Computed values

compound, symmetry, system, method, remark, result, lab value
Pd1 Sn3, No. 59, under biaxial strain of -1% in the (001) plane, r2SCAN meta-GGA, "doubtful: the k-mesh, or the interpolation on it, may be too coarse", density of states within about 0.2 eV of the Fermi level 0.447 states/eV per atom, -
As2 Mn3 O8, No. 2, -, HSE06 hybrid DFT, not the ground state, energy of formation -1.68 eV/atom, "As2 Mn3 O8 (phase not stated): formation enthalpy -2366.3 kJ/mol (single crystal, 298.15 K)"
Al1 Ir2 Mn1, No. 123, -, DFT (PBEsol), -, volume 13.4 Å³/atom, -
Al3 Co1 Ni3 Pt1, No. 38, under biaxial strain of +1% in the (010) plane, HSE06 hybrid DFT, -, calculated band gap 0.00 eV, -
Cd4 Pb2 S1 Se5, No. 156, -, r2SCAN+rVV10, -, hole mass (harmonic mean over directions) 1.249 m_e, -
Al1 Cr2 In1 O8, No. 164, -, HSE06 hybrid DFT, -, calculated band gap 2.16 eV, -
Cl4 K2 Pb1, No. 12, -, HSE06 hybrid DFT, -, shortest distance from Cl to its first shell of neighbours 2.840 Å; longest distance from Cl to its first shell of neighbours 3.309 Å, -
BaMgPH, P4/nmm, on the lattice of BaMgAsH, DFT (PBEsol), -, bulk modulus 34 GPa, -
C3 Ta1 Ti3, No. 63, under biaxial strain of -0.8% in the (010) plane, r2SCAN+SOC, -, density of states within about 0.4 eV of the Fermi level 0.338 states/eV per atom, -
Mg1 Se4 Y2, No. 5, -, HSE06 hybrid DFT, -, calculated band gap 3.22 eV, -
Au1 Cl3, No. 14, -, PBEsol+D3(BJ), -, calculated band gap 1.30 eV, -
Mg5 Mn2 Se3 Te4, No. 160, -, DFT (PBEsol), -, net moment 0.71 μB/atom, -
L12 VPd₃, -, uniaxially strained by +3% along [001], r2SCAN+SOC, -, "largest orbital moment on one atom, in size 0.024 μB", -
ScGaO3, P63/mmc, on the lattice of ScInO3, DFT (PBEsol), -, hole mass (harmonic mean over directions) 0.519 m_e, -
C₃NH₅Br, -, 2D sheet, mBEEF, -, calculated smallest direct gap 4.377 eV, -
Pb2H2Cl4, P21/c, -, OFR2, -, mean electron mass 0.94 m_e, -
S4 Se2 Ta2 W1, No. 156, -, vdW-DF3-opt2, -, density of states within about 0.2 eV of the Fermi level 0.601 states/eV per atom, -
CuInSn2O6, R3, -1.5% uniaxial strain along [0001], r2SCAN meta-GGA, -, "density of states within about 0.2 eV of the Fermi level 0.750 states/eV per atom; energy relative to the unstrained cell 1.235 meV/atom; uniaxial stress, positive in tension -1.889 GPa", -
Sc2PSbO8, Cmmm, -, mTASK, -, calculated smallest direct gap 2.656 eV, -
As1 Ca1 N1 Sr1, No. 63, -, HSE06 hybrid DFT, -, calculated band gap 0.00 eV, -
Cl1 Ge1 H3, No. 36, under an applied pressure of 1 GPa, HSE06+BSE, -, binding energy of the lowest direct exciton 1.192 eV; energy of the lowest bright exciton 4.987 eV; refractive index at 589 nm with excitons 1.919, -
Ag1 Li2 Sb1, No. 38, -, DFT (PBEsol), -, energy of formation -0.16 eV/atom, -
Pt6 Sb1 Zn1, No. 123, under biaxial strain of -1.2% in the (001) plane, r2SCAN meta-GGA, -, lattice constant a 3.920 Å; lattice constant c 8.083 Å; density 18.15 g/cm³; mean distance to the nearest neighbour 2.761 Å; shortest distance from Zn to its first shell of neighbours 2.757 Å; longest distance from Zn to its first shell of neighbours 2.772 Å, -
Ca5P8, C2/m, +2% biaxial strain in the (001) plane, MVS, -, hole mass (harmonic mean over directions) 0.779 m_e, -